Simulation summary

| crystal | space group | system | functional | remark | result |
|---|---|---|---|---|---|
| CaBi | #123 | (110) face, 5.2 Å thick film | DFT (LDA) | - | E_vac − E_F 4.0 eV |
| Zr7TaC4N4 | #6 | Zr-site Hf (HfZr) (site 5 of 7), doped with 7.14% hafnium | r2SCAN+SOC | - | mean density of states in a window of roughly ±0.4 eV centred on E_F 0.289 states/eV per atom |
| In2SnTe | #122 | neutral antisite In on the Sn sublattice (InSn), 32-site supercell | HSEsol | - | maximum site-projected spin moment 0.201 Bohr magnetons |
| Co6Hf2ZrSi6 | #69 | - | r2SCAN+rVV10 | - | mean density of states in a window of roughly ±0.4 eV centred on E_F 0.479 states/eV per atom |
| Au3TaSe4 | P-43m | - | DFT-r2SCAN | - | hole effective mass (harmonic mean over directions) 0.432 mₑ; modulus of rigidity (Hill average) 16.41 GPa; Young's modulus E in the Hill approximation 42.21 GPa; stiffness matrix element C11 62.89 GPa; stiffness matrix element C12 17.86 GPa; stiffness matrix element C44 13.25 GPa |
| BaOsO3 | #221 | neutral Os vacancy defect (VOs), 35-site supercell | DFT-r2SCAN | - | average outward relaxation of the first-neighbor shell around the defect 0.198 angstrom; displacement d_max of the most displaced host atom 0.200 angstrom |
| Pt4NiAg | #123 | (101) face, 10.7 Å thick film | DFT-r2SCAN | - | avg. NN distance r_NN 2.627 angstrom; z_max − z_min of the slab's atomic positions 9.621 angstrom; shortest interatomic distance d_min 2.530 angstrom |
| LiRhSe2 | #164 | - | DFT-PBEsol | doubtful | electron band mass 0.25 mₑ |